DFT results

| compound | system | functional | remark | log₁₀ of the uptake selectivity ratio, TiN(100) over SiO2, at 250 °C | log₁₀ of the uptake selectivity ratio, TiN(100) over SiO2, at 400 °C | log₁₀ of the uptake selectivity ratio, TiN(100) over SiO2, at 550 °C |
|---|---|---|---|---|---|---|
| bare TiN(100) vs. amorphous SiO2 (4.1 OH nm⁻²) | initial uptake of MoOF4 after the inhibitor aniline (100 Pa; a layer with a one-molecule gap in each cell wherever it stays), precursor partial pressure 10 Pa | transition-state theory on optB88-vdW//r²SCAN+rVV10 (no better than guessing on published processes) | r2SCAN+rVV10 missed its lab check on sticking probabilities; first steps on ideal surfaces, not a film's selectivity; one patch of a glass that a learned potential made; the slab has a lower form; this approach missed its lab check on selectivity; uptake on TiN(100) may be too high | 0.1 | 0.8 | 1.5 |